According to r²SCAN, FrNb3O8 [Cmcm, orthorhombic] has an enthalpy of formation of -2.84 eV atom⁻¹.

At the r²SCAN level, PrCo3Ga2 [P6/mmm] shows a cell volume per atom of 15.5 Å³/atom.

According to r²SCAN, Sc5MgIn3 [P6_3/mcm, hexagonal] has a Sc 3d orbital occupancy per atom of 1.9, an occupied Sc 3d band center relative to the Fermi level of -1.31 eV, an In 5s orbital occupancy per atom of 1.3, an occupied In 5s band center relative to the Fermi level of -5.89 eV, an In 5p orbital occupancy per atom of 2.9 and an occupied In 5p band center relative to the Fermi level of -1.97 eV.

According to r²SCAN, ordered OsAs1.5P0.5 [Pm, monoclinic] has a mean Bader basin volume V_Bader of Os of 16.7 Å^3, a mean Bader basin volume V_Bader of As of 16.7 Å^3 and a mean Bader basin volume V_Bader of P of 15.3 Å^3.

At the r2SCAN+U level, christelite (Cu2Zn3(SO4)2(OH)6·4H2O) shows a Cu 3d orbital occupancy per atom of 9.2, a DOS-weighted average of E − E_VBM over occupied Cu 3d states of -3.10 eV, a Zn 3d orbital occupancy per atom of 10, a DOS-weighted average of E − E_VBM over occupied Zn 3d states of -4.15 eV, a H 1s orbital occupancy per atom of 0.3 and a DOS-weighted average of E − E_VBM over occupied H 1s states of -7.34 eV.

At the r²SCAN level, Hf3Ni4Si2 [P-62m, hexagonal] shows a reflectance trough wavelength of 420 nm and a R at the reflectance dip of 43 %.

According to r²SCAN, MgAg9In2 [P4/mmm] has an imaginary part of the dielectric constant due to interband transitions at 0.5 eV of 97, an imaginary part of the dielectric constant due to interband transitions at 0.75 eV of 33, an imaginary part of the dielectric constant due to interband transitions at 1 eV of 14, an imaginary part of the dielectric constant due to interband transitions at 1.25 eV of 9.9, an imaginary part of the dielectric constant due to interband transitions at 1.5 eV of 8.9 and an imaginary part of the dielectric constant due to interband transitions at 2 eV of 4.9.

According to r²SCAN, Sr2Bi4Ti5O18 [P1, triclinic] has a closest Ti–O contact distance of 1.74 Å, a closest Bi–O contact distance of 2.18 Å and a closest Sr–O contact distance of 2.52 Å.

At the r2SCAN+rVV10 level, C19H16BrNO [P2_1, monoclinic] shows a density of states effective mass for electrons of 6.9 m_e, an effective density of states in the conduction band at 300 K of 4.5e+20 per cm³, an energy separation to the next conduction band of 0.00 eV, an effective hole mass of 11 m_e, a DOS effective mass m*_DOS (holes) of 8.3 m_e and an effective density of states in the valence band at 300 K of 6e+20 per cm³.

According to r²SCAN, Hf3Pt3As4 [I-43d, cubic] has a shear modulus of elasticity of 42.5 GPa, a Young modulus of 117 GPa, a lateral contraction ratio ν of 0.38, a mass density of 12.9 g/cm³, a bulk modulus −V(∂P/∂V) of 160 GPa and an A_U of 0.46.

At the r²SCAN level, BaPtSi [P21/c] shows a spectral reflectance R(λ) at 450 nm of 33 %, a spectral reflectance R(λ) at 550 nm of 40 %, a spectral reflectance R(λ) at 633 nm of 46 % and a spectral reflectance R(λ) at 650 nm of 46 %.

According to r²SCAN, CaSc4S6 [Cmcm] has an average partial charge on calcium by Bader partitioning of 1.53 e, an average partial charge on scandium by Bader partitioning of 1.76 e and an average partial charge on sulfur by Bader partitioning of -1.43 e.

According to r²SCAN, SrTiRhP2 [I-4m2] has an orbital-resolved DOS at E_F for Sr 4d (eV⁻¹ per Sr atom) of 0.091, an orbital-resolved DOS at E_F for Ti 3d (eV⁻¹ per Ti atom) of 0.63, an orbital-resolved DOS at E_F for Rh 4d (eV⁻¹ per Rh atom) of 0.79 and an orbital-resolved DOS at E_F for P 3p (eV⁻¹ per P atom) of 0.20.

At the r²SCAN level, ordered Mg0.5Zn0.5Ga3 [P4/mmm, tetragonal] shows an enthalpy of formation of 0.05 eV atom⁻¹.

According to r²SCAN, BaFe3Ge2 [P6_3/mmc, hexagonal] has an unscreened Drude plasma frequency ħω_p of 3.38 eV, a minimum unscreened plasma energy over polarizations of 1.24 eV, a lowest volume plasmon energy E_p of 12.84 eV, a quasi-static Q_LSPR (−ε_1/ε_2) at 633 nm of 0.11, an opaque-surface solar absorptance α_sol of 46 % and a visible transmittance T_vis at a film thickness of 10 nm of 38 %.

At the r²SCAN level, Mn3Pt12Zn [P4/mmm, tetragonal] shows a theoretical band gap with SOC of 0.00 eV.